First-principles data

With r²SCAN, we obtain for an extra Ag atom in hydrogenated amorphous silicon carbonitride (SiCN:H) with 21% H (charge +1, mean over cells' lowest sites) (remark: the glass is a bond-switching model; the guest binds to a flaw of the glass in some cells) a Bader charge of Ag of 0.53 e and a net spin moment of 0.0 μB.